reaction Rh(acac)(CO)2* → Rh(acac)(CO)* + CO* on Rh(211) precovered with 1.7 acac per nm², 1.78 nm² cell, acac: acetylacetonate / harmonic transition-state theory on optB88-vdW//rev-vdW-DF2 (remark: the same calculation in rev-vdW-DF2 missed its lab check on clean surfaces' barriers; may be too fast, as any rise to the separated fragments isn't counted) / log10 of the forward rate constant in s⁻¹ at 200 °C: 6.8 / log10 of the forward rate constant in s⁻¹ at 300 °C: 7.7 / log10 of the forward rate constant in s⁻¹ at 400 °C: 8.4
the reaction RuH2(PF3)2* → RuH2(PF3)* + PF3* on Al/Ru-terminated RuAl(110) / RPBE//rev-vdW-DF2 (remark: a bond is so stretched that an adsorbate may be little more than its pieces; a ligand is bound by another atom than usual; the top lies below the separated reactants or products) / ETS − EIS, with the adsorbed reactant as initial state: -0.02 eV
AlP (aluminum phosphide) (F-43m, cubic), Zn substituting for Al at the Al core of a 30° Shockley partial, Burgers vector 1/6⟨112⟩, line along ⟨110⟩, glide plane (111), core structure: glide set, with its core atoms paired along the line, one defect per 15.5 Å of line / HSE06 on r²SCAN geometries (remark: not checked against measurements; includes the potential of a charged line, which depends on the cell) / +1/-1 charge-state transition energy at the dislocation core, referenced to the bulk valence band edge: 1.88 eV
monoclinic hafnium oxide (P21/c, monoclinic), Ta–La complex (Ta(Hf)–La(Hf)), charge +1, spin 1/2, about C1 symmetry, nucleus: O with 1 O at 2.09 Å and 4 Hf at 2.21 to 2.49 Å, 2.09 Å from the atom with the most spin / DD-PBE0 on HSE06 geometries / isotropic hyperfine parameter a for ¹⁷O: -71.7 MHz / anisotropic part b of the ¹⁷O hyperfine interaction (A∥ = a_iso + 2b): -75.8 MHz / ¹⁷O CQ: -7.17 MHz / net unpaired spin inside the atomic Voronoi polyhedron: 0.465 electrons